Calculated properties

Ta4ZrNbW2Co4 (Amm2) was studied in hybrid DFT (HSE06), where its theoretical band gap Eg equals 0.00 eV. Within DFT (r2SCAN), cubic Ba2 Hf1 O6 Pd1 (Fm-3m) is found to have a V/N of 13.6 Å³ per atom. Na3Sr3P2Sb (P-62m) was studied in DFT (r2SCAN) (remark: without LO-TO splitting), where its highest optical phonon frequency at Γ equals 219 cm⁻¹. tetragonal Al1 Bi1 Ca2 O6 (I4/m) was studied in SevenNet-0 (machine-learned potential), where its lowest zone-centre optic mode frequency (negative when imaginary) equals -152.4 cm⁻¹. orthorhombic Al2 Au2 In1 Ni1 Ti3 (Amm2) was studied in DFT (LDA), where its density of states within about 0.2 eV of the Fermi energy equals 0.854 states/eV per atom. Within HISS, cubic Co1 Re1 Rh1 Si1 (F-43m) (remark: without LO-TO splitting) is found to have a highest optical phonon frequency at Γ of 250 cm⁻¹. monoclinic Ga1 In1 N4 Sc2 (C2/m) was studied in DFT (PBEsol), where its V/N equals 11.1 Å³ per atom. orthorhombic Ga1 Mg2 Si1 (Amm2) was studied in DFT (PBEsol), where its V/N equals 19.1 Å³ per atom. Within TM, cubic Ag1 Cu2 Ru1 (F-43m) is found to have a density of states within about 0.2 eV of the Fermi energy of 1.106 states/eV per atom, an average Fermi velocity of 1.792 10⁵ m/s, a spin polarization ratio near the Fermi energy of -68.70 % and a maximum atom-resolved spin moment of 1.326 μB. tetragonal Co1 Si1 Ta4 (I422) was studied in hybrid DFT (HSE06), where its density of states within about 0.4 eV of the Fermi energy equals 0.638 states/eV per atom. Within DFT (LDA), tetragonal Al4 As2 Ge1 Se1 (I-42m) is found to have an average electron effective mass of 0.32 m₀. Within DFT (PBEsol), orthorhombic Cd1 Hg2 S6 Zn3 (Pmm2) is found to have a ΔEf of -0.57 eV/atom.